Crystal  Space group  System  Functional  Remark  Result
ordered Cd₀.₅Zn₀.₅Se  I4̄2d, no. 122  lithium dopant on a cadmium site (LiCd)  HSE06 hybrid DFT  further charges may be stable  (−/+) charge transition level above the VBM 0.07 eV; (−/+) charge transition level below the CBM 1.83 eV
Cu₂MgSSiTe₃  Cm, no. 8  fluorine dopant on a sulfur site (FS)  r²SCAN+rVV10 with HSE06 band edges  -  free-to-bound emission linewidth at 300 K (hole capture in charge state 0) 0.45 eV
molysite (Cl₃Fe)  -  (101̄7) facet, outermost layer Cl, subsurface Cl and Fe, from the bulk band edges  r²SCAN+U+rVV10  -  valence band maximum below the vacuum level 8.06 eV
MgSnP2  I-42d  P vacancy  r²SCAN with HSE06 band edges  -  number of unpaired electrons per defect of charge +1 0.00; number of unpaired electrons per defect of charge 0 1; number of unpaired electrons per defect of charge -1 0.00
Li₃Sb₂Sm  P3̄m1, no. 164  vacancy on the antimony sublattice (VSb)  r²SCAN with HSE06 band edges  further charges may be stable; 4f levels left out  (0/+) charge transition level above the VBM 0.07 eV; (0/+) charge transition level below the CBM 0.00 eV
AgS₂Sc  P3̄m1, no. 164  (101̄1) facet, outermost layer half a layer of Ag, subsurface S, from the bulk band edges  HSE06 hybrid DFT  -  conduction band minimum below the vacuum level 4.11 eV
Bi₁₄O₃₆Se₅  C2, no. 5  zirconium dopant on a bismuth site (ZrBi), site 4c at 0.03 0.0 0.32, in equilibrium with the phases into which the crystal would decompose  r²SCAN with HSE06 band edges  -  formation energy ΔE_f with the Fermi level at the center of the bandgap 1.26 eV
ordered Hg₀.₂₅Cd₀.₇₅Se  Pmn2₁, no. 31  self-localized electron  r²SCAN+rVV10  no self-trapped carrier was found  polaron stabilization energy 0.00 eV
BCoO₃  R3̄c, no. 167  sulfur dopant on an oxygen site (SO)  HSE06 hybrid DFT  -  (0/+) charge transition level above the VBM 1.40 eV; (0/+) charge transition level below the CBM 1.87 eV
Rh₃W  P6₃/mmc, no. 194  single Rh ↔ W site swap, charge: 0  r2SCAN meta-GGA  -  total energy change on exchanging the positions of two nearby atoms 1.32 eV
O₆PbTi₂  C2/m, no. 12  fluorine dopant on an oxygen site (FO), site 4i at 0.35 0 0.89, in equilibrium with the phases into which the crystal would decompose  r²SCAN with HSE06 band edges  -  formation energy ΔE_f with the Fermi level at the center of the bandgap -0.49 eV
Ba₂S₄Sn  P2₁/c, no. 14  (110) facet, outermost layer Ba, subsurface S, from the bulk band edges  HSE06 hybrid DFT  -  conduction band minimum below the vacuum level 1.83 eV